## Ti(NH2)(HF)F* fragmentation step giving Ti(NH2)F* + HF* on a TiN(100) slab with an N/Ti mixed termination
r²SCAN+rVV10//rev-vdW-DF2 results
remark: the same calculation in rev-vdW-DF2 missed its lab check; freeing the products takes more than this barrier; a reactant or product has no intact minimum
activation barrier relative to the adsorbed reactant: 0.25 eV

## SiO2 (amorphous, Si-CH3 coverage 4.1 nm⁻²), surface C atom (bonded to 3 H; 1.0 Å below the adsorbate-free surface's top heavy atom) beside reacted atomic F (bonded to the surface, from which CH3 came loose), 0.69 nm⁻² coverage
r²SCAN ΔSCF on r²SCAN+rVV10 geometries results
remark: its lab check passed, but had no case like this; one small patch, and a learned potential made the glass; other products may be lower; less sure, as electrons probably drifted into a level that the hole pulls down; about the mean of a spin-split line
C 1s core-level binding energy (CLBE, from the surface's pre-adsorption vacuum level, aligned to one measured peak): 290.30 eV

## amorphous InGaZnO4 of low density (4.75 g/cm³), Zn atom (bonded to 4 O; 2.63 Å from the defect) at interstitial H (charge -1; as a hydroxyl; nearest metals Ga at 2.4 Å, Zn at 2.6 Å, In at 2.6 Å, Ga at 3.0 Å and Ga at 3.1 Å)
LAK on r²SCAN geometries results
remark: such values missed their lab check; a learned potential made the glass; metals trap two of the electrons, and in HSE06 such forms are almost never as stable as charge +1; includes a lasting rearrangement of the glass
⁶⁷Zn C_Q: 52.7 MHz

## porous organosilicate glass (SiCOH) with a CH3:Si ratio of 2:3 (Si27C18O45H54 model), one Ar atom, most favorable site in one cell, center to nearest glass atom 2.95 Å before insertion, shortest contact after insertion 2.99 Å for Ar–H
r²SCAN on r²SCAN+rVV10 geometries results
remark: not checked against measurements; the glass is a bond-switching model
gas insertion energy E_ins (w.r.t. the free gas, negative for binding): -0.06 eV